Simulation summary

DFT-LDA gives GeO$_{2}$Sn (space group P4/nmm) ((001)-plane biaxial strain: -0.8%) an electron band mass of 0.23 m₀.
EAM (force field) predicts that alpha-Ti (space group P63/mmc) (+1.5% uniaxial strain along [0001]) has a lowest Γ-point phonon frequency excluding acoustic modes (imaginary reported as negative) of 140.9 1/cm.
PW91 gives NiPdPtRu (space group Pmmm) ([001]–[010] shear strain: +3%) (remark: doubtful) an average v$_{F}$ of 2.822 10⁵ m/s.
GFN1-xTB (tight binding) predicts that AlIn$_{5}$P$_{6}$ (space group P3m1) has a lowest Γ-point phonon frequency excluding acoustic modes (imaginary reported as negative) of 31.34 1/cm.
SevenNet-0 (machine-learned potential) predicts that GeHfO$_{8}$SiTi (space group Imm2) has a bulk modulus K of 221 GPa.
DFT (PBE) gives GeO$_{6}$PbSi (space group P2) an electron band mass of 0.65 m₀.
DFT (PBE) gives LaNaO$_{6}$Sn$_{2}$ (space group Fm$\bar{3}$m) an E$_{form}$ of -2.00 eV/atom.
vdW-DF predicts that Sn2Ge3S5 (space group C2/m) has a mean atomic volume of 24.2 Å^3/atom.